CaIrSn2 (Immm), (001) surface | RPBE | E_ads of CH3 (RPBE) 0.90 eV